Computed values

Task: estimate the HSE06 hybrid DFT result for an As-substituted Si dangling-bond center (two C and one N back-bond neighbors) near the interface of nitrided SiO2 with the (11-20) face of 4H-SiC (0.7 Å into the 4H-SiC from interface 2) (remark: one site in one model; this method missed its lab check).
Answer: isotropic As-75 hyperfine coupling of the atom with the most spin (charge state -1) 48.6 MHz